Calculated properties

Cu4GaSn (space group Cmcm) / r2SCAN / electronic density of states at the Fermi level N(E_F): 0.29 per eV per atom
Y4ScAg5 (space group P4/mmm) / r2SCAN / electronic density of states at the Fermi level N(E_F): 0.59 per eV per atom
PtSiBi (space group No. 12) / r2SCAN / electronic density of states at the Fermi level N(E_F): 0.30 per eV per atom
La2TiPd3Sb4 (space group No. 115) / r2SCAN / electronic density of states at the Fermi level N(E_F): 0.38 per eV per atom
La12Ni6O25 (space group No. 21) / r2SCAN+U / electronic density of states at the Fermi level N(E_F): 0.058 per eV per atom
Hf2CrNi (space group P4/mmm) / r2SCAN / electronic density of states at the Fermi level N(E_F): 0.83 per eV per atom
Sr2AgSi3 (space group Fddd) / r2SCAN / electronic density of states at the Fermi level N(E_F): 0.18 per eV per atom
LaZrSe3 (space group No. 12) / r2SCAN+rVV10 / electronic density of states at the Fermi level N(E_F): 0.34 per eV per atom